First-principles data

Q: What does r2SCAN give for TaNi<sub>3</sub>(0001) surface (R-3m, no. 166) (19.2 Å thick film)?
A: The surface energy is 2.4 J/m².

Task: estimate the r²SCAN+D3(BJ) result for the (10-10) surface of In3Se (R-3m) (6.8 Å film) (remark: doubtful: it includes the strain energy of another functional's geometry).
Answer: surface energy 0.4 J/m²

Task: estimate the PBEsol result for samarium oxyfluoride(0 0 1) surface (Pnma, no. 62) (3.4 Å thick film).
Answer: surface energy 0.5 J/m²

Task: estimate the r²SCAN+SOC result for the (110) surface of Heusler ScPd2In (Fm-3m) (9.2 Å film) (remark: doubtful: it includes the strain energy of another functional's geometry).
Answer: surface energy 1.2 J/m²

Task: estimate the PBEsol result for AIS(1 0 0) surface (Pmn2<sub>1</sub>, no. 31) (4.1 Å thick film).
Answer: surface energy 0.3 J/m²

Q: What does LDA give for Ti<sub>6</sub>ZnAs<sub>2</sub>(10-10) surface (P-62m, no. 189) (17.8 Å thick film) (remark: doubtful: it includes the strain energy of another functional's geometry)?
A: The surface energy is 2.2 J/m².

Task: estimate the PBEsol result for WMo<sub>2</sub>Ge<sub>6</sub>(1 0 0) surface (Fmmm, no. 69) (9.3 Å thick film).
Answer: surface energy 1.9 J/m²

Q: What does PET-OMat-S (machine-learned potential) give for V<sub>3</sub>W<sub>3</sub>Cr<sub>2</sub>(0 1 0) surface (Immm, no. 71) (8.5 Å thick film)?
A: The surface energy is 3.0 J/m².

Task: estimate the HSEsol result for the (100) surface of MgMo2Si2 (P4/mbm) (6.6 Å film) (remark: doubtful: it includes the strain energy of another functional's geometry).
Answer: surface energy 3.0 J/m²

Q: What does HSE06 give for the (100) surface of Ca2Rh2Sb (C2/c) (14.4 Å film) (remark: doubtful: it includes the strain energy of another functional's geometry)?
A: The surface energy is 1.1 J/m².

Task: estimate the r2SCAN result for MgZr<sub>3</sub>(0 0 1) surface (Pmmn, no. 59) (11.0 Å thick film).
Answer: surface energy 1.4 J/m²

Q: What does PET-OMat-S (machine-learned potential) give for BaAg<sub>2</sub>SiS<sub>2</sub>Te<sub>2</sub>(1 0 0) surface (C2, no. 5) (10.7 Å thick film)?
A: The surface energy is 0.1 J/m².

Task: estimate the HSE06 result for CaPtCuGa<sub>2</sub>(1 0 0) surface (I-4m2, no. 119) (8.2 Å thick film) (remark: doubtful: it includes the strain energy of another functional's geometry).
Answer: surface energy 0.9 J/m²

Q: What does HSE06 give for Ti<sub>3</sub>Mo<sub>3</sub>Al<sub>2</sub>(10-10) surface (R32, no. 155) (6.1 Å thick film) (remark: doubtful: it includes the strain energy of another functional's geometry)?
A: The surface energy is 2.4 J/m².

Q: What does r²SCAN+rVV10 give for HfTiNiSi<sub>2</sub>(1 0 0) surface (I-4m2, no. 119) (7.6 Å thick film)?
A: The surface energy is 2.0 J/m².

Q: What does HSE06 give for the (001) surface of Ba2MoO4 (I4/mmm) (6.7 Å film) (remark: doubtful: it includes the strain energy of another functional's geometry)?
A: The surface energy is 0.4 J/m².